The (010) surface of Cu4GeSiS6 (Pc) (slab: large) was studied in the study of adsorption in HSE06 (starting from r2SCAN's structures) (remark: at this coverage), where its HSE06 ΔE_ads(H) equals 0.30 eV.
Within the study of adsorption in HSE06 (starting from r2SCAN+rVV10's structures), a TiZnAl₅As₇(13̄2) slab (P1, triclinic) (remark: on one of two sides that nearly tie) is found to have a HSE06 ΔE_ads(H) of -0.61 eV.
a PdSn₂(100) slab (Cmce, orthorhombic) was studied in the study of adsorption in HSE06 (starting from r2SCAN's structures), where its HSE06 ΔE_ads(H) equals 0.21 eV, its HSE06 adsorption energy of CO equals -0.92 eV and its ΔE_ads(H) − ΔE_ads(CO) (HSE06) equals 1.13 eV.
Within the study of adsorption in HSE06 (starting from r2SCAN's structures), a CdZn₃O₄(112̄0) slab (P3m1, trigonal) (remark: at this coverage) is found to have a HSE06 ΔE_ads(H) of -0.30 eV.
an Al₆C₃N₂(0001) slab (R3̄m, rhombohedral) was studied in the study of adsorption in HSE06 (starting from r2SCAN's structures) (remark: at this coverage), where its HSE06 ΔE_ads(H) equals 1.03 eV.
Within the study of adsorption in HSE06 (starting from r2SCAN's structures), a Zr₃TaC₄(201) slab (Cmmm, orthorhombic) is found to have a HSE06 ΔE_ads(H) of -0.35 eV.
The (101) surface of Ni3CuZn4 (I4/mmm) was studied in the study of adsorption in HSE06 (starting from r2SCAN's structures), where its HSE06 ΔE_ads(H) equals -0.64 eV.
Within the study of adsorption in HSE06 (starting from r2SCAN's structures), the (001) surface of Ni10Ir5OsTe32 (C2) is found to have a HSE06 ΔE_ads(H) of 0.08 eV, a HSE06 ΔE_ads(S) of 0.61 eV and a ΔΔE_ads(H − S) from HSE06 hybrid DFT of -0.53 eV.
Within the study of adsorption in HSE06 (starting from r2SCAN's structures), a TaVO₅(100) slab (Pnma, orthorhombic) is found to have a HSE06 ΔE_ads(H) of -0.48 eV.
a W₆AlGe(001) slab (Pmma, orthorhombic) was studied in the study of adsorption in HSE06 (starting from r2SCAN's structures), where its HSE06 ΔE_ads(H) equals -0.64 eV.
Within the study of adsorption in HSE06 (starting from r2SCAN's structures), a Zn₂VF₆(101) slab (P4₂/mnm, tetragonal) (slab: large) is found to have a HSE06 ΔE_ads(H) of 0.39 eV.
Within the study of adsorption in HSE06 (starting from r2SCAN's structures), a Nb₂MoBC₂(010) slab (Cmcm, orthorhombic) is found to have a HSE06 ΔE_ads(H) of 0.10 eV.
The (11-20) surface of Sr4IrO6 (R-3c) was studied in the study of adsorption in HSE06 (starting from r2SCAN's structures), where its HSE06 ΔE_ads(H) equals -1.07 eV.
a Ni₁₀Pt₆SiTe₃₁(0001) slab (P3m1, trigonal) was studied in the study of adsorption in HSE06 (starting from r2SCAN's structures), where its HSE06 ΔE_ads(H) equals -0.62 eV, its HSE06 ΔE_ads(S) equals -0.39 eV and its ΔΔE_ads(H − S) from HSE06 hybrid DFT equals -0.23 eV.
Within the study of adsorption in HSE06 (starting from r2SCAN's structures), a LiCu₃MgSi₂S₇(010) slab (Cc, monoclinic) (slab: large) (remark: at this coverage) is found to have a HSE06 ΔE_ads(H) of -0.17 eV.
a Mo₉Zn₇Al₂₀(100) slab (C2/m, monoclinic) was studied in the study of adsorption in HSE06 (starting from r2SCAN's structures), where its HSE06 ΔE_ads(H) equals -0.62 eV, its HSE06 ΔE_ads(N) equals -0.90 eV and its ΔΔE_ads(H − N) from HSE06 hybrid DFT equals 0.28 eV.
a K₂VSbSe₂S₃(011) slab (P2₁/m, monoclinic) (slab: large) was studied in the study of adsorption in HSE06 (starting from r2SCAN+rVV10's structures), where its HSE06 ΔE_ads(H) equals -0.16 eV.
Within the study of adsorption in HSE06 (starting from r2SCAN's structures), a TaPt₉Ga₂(0001) slab (P3̄m1, trigonal) is found to have a HSE06 ΔE_ads(H) of -0.90 eV, a HSE06 ΔE_ads(S) of -1.43 eV and a ΔΔE_ads(H − S) from HSE06 hybrid DFT of 0.54 eV.
Within the study of adsorption in HSE06 (starting from r2SCAN's structures), the (0001) surface of PdCu47Ge6 (P-6) is found to have a HSE06 ΔE_ads(H) of -0.30 eV, a HSE06 adsorption energy of CO of -0.61 eV and a ΔE_ads(H) − ΔE_ads(CO) (HSE06) of 0.31 eV.
a Hf₇Ge₈(001) slab (P2₁, monoclinic) (slab: large) was studied in the study of adsorption in HSE06 (starting from r2SCAN's structures), where its HSE06 ΔE_ads(H) equals -0.57 eV.
The (11-21) surface of W2C (P-31m) was studied in the study of adsorption in HSE06 (starting from r2SCAN's structures), where its HSE06 ΔE_ads(H) equals -1.11 eV.
a chalcopyrite BeSiP₂(110) slab (slab: large) was studied in the study of adsorption in HSE06 (starting from r2SCAN's structures), where its HSE06 ΔE_ads(H) equals -0.33 eV.
a La₄PdO₇(201̄) slab (C2/m, monoclinic) was studied in the study of adsorption in HSE06 (starting from r2SCAN's structures), where its HSE06 ΔE_ads(H) equals -0.42 eV.
Within the study of adsorption in HSE06 (starting from r2SCAN's structures), a ZrPtGe(210) slab (Pnma, orthorhombic) is found to have a HSE06 ΔE_ads(H) of -0.42 eV, a HSE06 adsorption energy of OH of -1.15 eV and a ΔE_ads(H) − ΔE_ads(OH) (HSE06) of 0.73 eV.